DFT results

1. Sc4Zn3Ge (R-3m, #166): r2SCAN Im ε_inter at ħω = 0.5 eV 15, Im ε_inter at ħω = 0.75 eV 21, Im ε_inter at ħω = 1 eV 16, Im ε_inter at ħω = 1.25 eV 26, Im ε_inter at ħω = 1.5 eV 27, Im ε_inter at ħω = 2 eV 19
2. Sr2EuAsCl3 (P4/mmm, #123): r²SCAN+rVV10 shifted to the HSE06 gap n⊥c (λ = 589 nm) 2.24, refractive index along the c axis at 589 nm 2.46
3. Sn2NbCl8 (C2/m, #12): r²SCAN+rVV10 mean Bader charge on tin atoms 1.37 e, mean Bader charge on niobium atoms 2.20 e, mean Bader charge on chlorine atoms -0.62 e
4. KAc2PaSe6 (R3, #146): r²SCAN+rVV10 n(Pa 5f) per atom summed over filled states 1.7, Pa 5f-band center vs. VBM (occupied states) -0.71 eV, n(Se 4p) per atom summed over filled states 4.5, Se 4p-band center vs. VBM (occupied states) -1.24 eV
5. Nb2CrB2 (P4/mbm, #127): r2SCAN ε′(633 nm) 6.8, Im(ε) at 633 nm 27
6. MgV2O2F6 (C2, #5): r²SCAN+U V quadrupolar coupling magnitude 2.93 MHz, highest-frequency V NQR line 0.591 MHz, zz component of the O electric-field-gradient tensor in its principal axis system -1.21 ×10²¹ V/m², EFG asymmetry (O) 0.57, O quadrupolar coupling magnitude 0.746 MHz, highest-frequency O NQR line 0.212 MHz
7. KNBr (C2/m): r²SCAN+rVV10 mh* (⊥ ab plane) 1.3 m_0, hole effective mass along the b axis 4.7 m_0, hole eff. mass (a direction) 5.7 m_0
8. CaCu2F8 (I422, #97): r2SCAN conduction-band effective mass 4.20 m_0